{"compound": "WTc2Ge (tungsten technetium germanide)", "space_group": "No. 225", "method": "r2SCAN", "bulk modulus [GPa]": 287}
{"compound": "Co-Pt compound Co5Pt2", "space_group": "No. 12", "method": "r2SCAN", "bulk modulus [GPa]": 218}
{"compound": "Rb-Sn-Bi compound RbSnBi", "space_group": "No. 186", "method": "r2SCAN+rVV10", "bulk modulus [GPa]": 23}
{"compound": "Mg23ZnSb4As4N8", "space_group": "No. 25", "method": "r2SCAN", "bulk modulus [GPa]": 91}